DFT results

amorphous In-Ga-Zn oxide (In:Ga:Zn = 5:1:3), In atom (neighbours O at 2.12, 2.15, 2.16, 2.21 and 2.31 Å; H at 1.88 Å; nearest metal In at 3.02 Å; 1.88 Å from the defect) at an O vacancy holding two H (charge 0; as two H on metals; the missing O was bonded to 3 In and 1 Zn; nearest metals In at 1.9 Å, In at 2.5 Å, In at 2.5 Å, Zn at 2.6 Å and In at 3.6 Å)
functional: LAK on r²SCAN geometries
remark: such values missed their lab check, which had only other elements; a learned potential made the glass
indium-115 quadrupolar coupling C_Q: 180 MHz
electric field gradient asymmetry parameter: 0.36

amorphous In-Ga-Zn-O (In:Ga:Zn = 2:2:1), In atom (with a share of the trapped electrons; neighbours O at 2.10, 2.15, 2.21 and 2.53 Å; nearest metal In at 2.83 Å; 4.74 Å from the defect) at interstitial H (charge -1; as a hydroxyl; nearest metals Ga at 2.4 Å, In at 2.6 Å, In at 2.7 Å, In at 3.2 Å and In at 3.2 Å)
functional: DFT-r2SCAN
remark: such values missed their lab check, which had only other elements; a learned potential made the glass; metals trap two of the electrons, and in HSE06 such forms are almost never as stable as charge +1; includes a lasting rearrangement of the glass
indium-115 quadrupolar coupling C_Q: -288 MHz
electric field gradient asymmetry parameter: 0.12

amorphous In-Ga-Zn-O (In:Ga:Zn = 1:3:2), In atom (bonded to 6 O; 2.82 Å from the defect) at an O vacancy holding two H (charge +2; as one H on metal and a hydroxyl; the missing O was bonded to 1 In, 1 Ga and 2 Zn; nearest metals Ga at 1.7 Å, Zn at 2.1 Å, Zn at 2.3 Å, In at 2.8 Å and Ga at 3.5 Å)
functional: LAK on r²SCAN geometries
remark: such values missed their lab check, which had only other elements; a learned potential made the glass
indium-115 quadrupolar coupling C_Q: 373 MHz

amorphous In-Ga-Zn-O (In:Ga:Zn = 2:1:1), In atom (bonded to 5 O at 2.06 to 2.33 Å), defect-free, quenched sample 1
functional: r²SCAN with semicore states
remark: such values missed their lab check, which had only other elements; a learned potential made the glass
indium-115 quadrupolar coupling C_Q: -324 MHz

amorphous In-Ga-Zn-O (In:Ga:Zn = 3:1:2), In atom (bonded to 5 O and 1 H; to 5 O without the defect; 1.83 Å from the defect) at an O vacancy holding one H (charge -1; as H on metal; the missing O was bonded to 3 In and 1 Zn; nearest metals Zn at 1.7 Å, In at 2.1 Å, In at 2.4 Å, In at 2.5 Å and In at 3.5 Å)
functional: DFT-r2SCAN
remark: such values missed their lab check, which had only other elements; a learned potential made the glass; it may ionize in a larger cell; metals trap two of the electrons, and in HSE06 such forms are almost never as stable as charge +1
indium-115 quadrupolar coupling C_Q: -196 MHz
electric field gradient asymmetry parameter: 0.61

amorphous In-Ga oxide (In:Ga = 1:1), In atom (bonded to 5 O; to 6 O without the defect; 3.68 Å from the defect) at interstitial H (charge -1; as H on metal; nearest metals Ga at 1.7 Å, In at 2.0 Å, Ga at 3.3 Å, In at 3.3 Å and In at 3.4 Å)
functional: LAK on r²SCAN geometries
remark: such values missed their lab check, which had only other elements; a learned potential made the glass; usually not the lowest form at this charge
indium-115 quadrupolar coupling C_Q: 249 MHz

amorphous InGaO_x (In/Ga = 2/1), In atom (bonded to 5 O; to 6 O without the defect; 3.30 Å from the defect) at interstitial H (charge +1; as a hydroxyl; nearest metals Ga at 2.3 Å, Ga at 2.5 Å, In at 2.7 Å, In at 3.1 Å and In at 3.3 Å)
functional: LAK on r²SCAN geometries
remark: such values missed their lab check, which had only other elements; a learned potential made the glass; includes a lasting rearrangement of the glass
indium-115 quadrupolar coupling C_Q: 227 MHz

amorphous InGaO_x (In/Ga = 1/2), In atom (bonded to 5 O; 1.91 Å from the defect) at an O vacancy (charge +2; the missing O was bonded to 1 In and 2 Ga; nearest metals In at 1.9 Å, Ga at 2.0 Å, Ga at 2.1 Å, In at 3.3 Å and In at 3.4 Å)
functional: LAK on r²SCAN geometries
remark: such values missed their lab check, which had only other elements; a learned potential made the glass; includes a lasting rearrangement of the glass; the sign means little, as η is near 1
indium-115 quadrupolar coupling C_Q: -301 MHz

low-density amorphous structure of InGaZnO4 at 5.53 grams per cubic centimetre, In atom (bonded to 5 O at 2.01 to 2.22 Å), defect-free, quenched sample 4
functional: LAK on r²SCAN geometries
remark: such values missed their lab check, which had only other elements; a learned potential made the glass; the sign means little, as η is near 1
indium-115 quadrupolar coupling C_Q: -265 MHz

amorphous In-Ga-Zn-O (In:Ga:Zn = 3:1:1), In atom (bonded to 5 O; 3.66 Å from the defect) at an O vacancy holding one H (charge +1; as H on metal; the missing O was bonded to 2 In and 1 Zn; nearest metals In at 1.9 Å, In at 2.2 Å, Zn at 3.0 Å, Ga at 3.2 Å and In at 3.7 Å)
functional: HSE06 on r²SCAN geometries
remark: such values missed their lab check, which had only other elements; a learned potential made the glass; includes a lasting rearrangement of the glass
indium-115 quadrupolar coupling C_Q: -287 MHz

amorphous In-Ga-Zn-O (In:Ga:Zn = 1:1:2), In atom (bonded to 5 O; to 6 O without the defect; 3.85 Å from the defect) at an O vacancy holding one H (charge -1; as H on metal; the missing O was bonded to 1 In, 1 Ga and 2 Zn; nearest metals Zn at 1.9 Å, Zn at 1.9 Å, In at 2.5 Å, Ga at 2.9 Å and In at 3.4 Å)
functional: LAK on r²SCAN geometries
remark: such values missed their lab check, which had only other elements; a learned potential made the glass; it may ionize in a larger cell; metals trap two of the electrons, and in HSE06 such forms are almost never as stable as charge +1; includes a lasting rearrangement of the glass
indium-115 quadrupolar coupling C_Q: -235 MHz

amorphous In-Ga-Zn-O (In:Ga:Zn = 4:1:1), In atom (bonded to 5 O; to 4 O without the defect; 3.90 Å from the defect) at an O vacancy holding one H (charge +1; as H on metal; the missing O was bonded to 4 In; nearest metals In at 2.0 Å, In at 2.1 Å, In at 2.2 Å, In at 2.8 Å and In at 3.7 Å)
functional: HSE06 on r²SCAN geometries
remark: such values missed their lab check, which had only other elements; a learned potential made the glass
indium-115 quadrupolar coupling C_Q: -331 MHz

amorphous In-Ga-Zn oxide (In:Ga:Zn = 2:1:2), In atom (bonded to 5 O at 2.05 to 2.26 Å), defect-free, quenched sample 1
functional: DFT-r2SCAN
remark: such values missed their lab check, which had only other elements; a learned potential made the glass
indium-115 quadrupolar coupling C_Q: -259 MHz
electric field gradient asymmetry parameter: 0.72

amorphous In-Ga-Zn-O (In:Ga:Zn = 4:2:3), In atom (bonded to 5 O at 2.08 to 2.21 Å), defect-free, quenched sample 2
functional: r²SCAN with semicore states
remark: such values missed their lab check, which had only other elements; a learned potential made the glass
indium-115 quadrupolar coupling C_Q: 332 MHz

amorphous In-Ga-Zn-O (In:Ga:Zn = 2:3:1), In atom (bonded to 6 O; 3.59 Å from the defect) at an O vacancy holding two H (charge +2; as one H on metal and a hydroxyl; the missing O was bonded to 1 In and 2 Ga; nearest metals Ga at 2.0 Å, In at 2.0 Å, Ga at 2.5 Å, Zn at 3.5 Å and Ga at 3.5 Å)
functional: DFT-r2SCAN
remark: such values missed their lab check, which had only other elements; a learned potential made the glass; the sign means little, as η is near 1
indium-115 quadrupolar coupling C_Q: -106 MHz
electric field gradient asymmetry parameter: 0.96

amorphous In-Ga-Zn-O (In:Ga:Zn = 1:1:4), In atom (bonded to 5 O; to 6 O without the defect; 3.83 Å from the defect) at an O vacancy holding two H (charge 0; as two H on metals; the missing O was bonded to 1 Ga and 2 Zn; nearest metals Zn at 1.8 Å, Zn at 1.9 Å, Ga at 2.4 Å, Zn at 3.3 Å and Ga at 3.3 Å)
functional: HSE06 on r²SCAN geometries
remark: such values missed their lab check, which had only other elements; a learned potential made the glass; the sign means little, as η is near 1
indium-115 quadrupolar coupling C_Q: 239 MHz

amorphous InGaO_x (In/Ga = 3/1), In atom (bonded to 5 O at 2.04 to 2.25 Å) (the lower in coupling of 2 such), defect-free, quenched sample 1
functional: DFT-r2SCAN
remark: such values missed their lab check, which had only other elements; a learned potential made the glass; the sign means little, as η is near 1
indium-115 quadrupolar coupling C_Q: 222 MHz
electric field gradient asymmetry parameter: 0.97

amorphous In-Zn oxide (In:Zn = 2:1), In atom (bonded to 6 O at 2.14 to 2.47 Å), defect-free, quenched sample 2
functional: LAK on r²SCAN geometries
remark: such values missed their lab check, which had only other elements; a learned potential made the glass
indium-115 quadrupolar coupling C_Q: 184 MHz

amorphous In-Ga-Zn-O (In:Ga:Zn = 1:2:1), In atom (bonded to 6 O at 2.10 to 2.64 Å), defect-free, quenched sample 4
functional: r²SCAN with semicore states
remark: such values missed their lab check, which had only other elements; a learned potential made the glass; the sign means little, as η is near 1
indium-115 quadrupolar coupling C_Q: -215 MHz

amorphous InZnO_x (In/Zn = 1/3), In atom (bonded to 5 O at 2.07 to 2.22 Å), defect-free, quenched sample 1
functional: HSE06 on r²SCAN geometries
remark: such values missed their lab check, which had only other elements; a learned potential made the glass
indium-115 quadrupolar coupling C_Q: -160 MHz

amorphous In-Ga-Zn-O (In:Ga:Zn = 10:1:1), In atom (bonded to 6 O; 3.74 Å from the defect) at interstitial H (charge -1; as H on metal; nearest metals In at 1.9 Å, In at 2.3 Å, In at 2.9 Å, Ga at 3.1 Å and Ga at 3.4 Å)
functional: DFT-r2SCAN
remark: such values missed their lab check, which had only other elements; a learned potential made the glass; usually not the lowest form at this charge
indium-115 quadrupolar coupling C_Q: 199 MHz
electric field gradient asymmetry parameter: 0.47

amorphous-phase In2O3, In atom (bonded to 5 O; 2.85 Å from the defect) at an O vacancy holding two H (charge +2; as one H on metal and a hydroxyl; the missing O was bonded to 4 In; nearest metals In at 2.0 Å, In at 2.1 Å, In at 2.7 Å, In at 2.8 Å and In at 3.8 Å)
functional: LAK on r²SCAN geometries
remark: such values missed their lab check, which had only other elements; a learned potential made the glass
indium-115 quadrupolar coupling C_Q: 274 MHz

amorphous InZnO_x (In/Zn = 1/1), In atom (bonded to 5 O at 2.03 to 2.28 Å), defect-free, quenched sample 1
functional: r²SCAN with semicore states
remark: such values missed their lab check, which had only other elements; a learned potential made the glass; the sign means little, as η is near 1
indium-115 quadrupolar coupling C_Q: 274 MHz

amorphous In-Ga-Zn-O (In:Ga:Zn = 1:3:6), In atom (neighbours O at 2.06, 2.12, 2.14, 2.14 and 2.19 Å; nearest metal Zn at 3.13 Å; 2.67 Å from the defect) at an O vacancy (charge +2; the missing O was bonded to 2 In, 1 Ga and 1 Zn; nearest metals In at 2.0 Å, Zn at 2.2 Å, Ga at 2.3 Å, In at 2.7 Å and Zn at 3.3 Å)
functional: LAK on r²SCAN geometries
remark: such values missed their lab check, which had only other elements; a learned potential made the glass; includes a lasting rearrangement of the glass; the sign means little, as η is near 1
indium-115 quadrupolar coupling C_Q: -242 MHz
electric field gradient asymmetry parameter: 0.93

amorphous In-Ga-Zn-O (In:Ga:Zn = 5:1:6), In atom (bonded to 4 O; 3.74 Å from the defect) at an O vacancy (charge +2; the missing O was bonded to 2 In and 2 Zn; nearest metals Zn at 1.9 Å, In at 2.2 Å, In at 2.3 Å, Zn at 2.6 Å and Ga at 3.2 Å)
functional: DFT-r2SCAN
remark: such values missed their lab check, which had only other elements; a learned potential made the glass
indium-115 quadrupolar coupling C_Q: 193 MHz
electric field gradient asymmetry parameter: 0.33